| Compound | Case | Theory | Remark | Result |
|---|---|---|---|---|
| SiO₂ (amorphous, 4.1 surface F per nm²) | HfCl4 adsorbed, 1.45 nm² supercell | ωB97M-V//r2SCAN+rVV10 | not checked against measurements; one patch of a glass that a learned potential made; the slab has a lower form | ΔE_ads for the molecularly adsorbed state (negative = stable) -0.67 eV |
| freestanding Hf₀.₅Zr₀.₅O₂ membrane with (100) faces and 6 cation layers, derived from the monoclinic P21/c polymorph | Hf/Zr alternating plane by plane, after adsorption of 2 HF per side per 27 Å² cell | r2SCAN+rVV10 | not checked against measurements | longitudinal surface stress along the 5.21 Å edge of the surface cell (negative if compressive) -0.59 N/m; surface stress ⊥ 5.21 Å cell edge (+ tensile, − compressive) 0.98 N/m; shear surface stress abs(f12) (axis 1 along the 5.21 Å lattice vector) 0.00 N/m |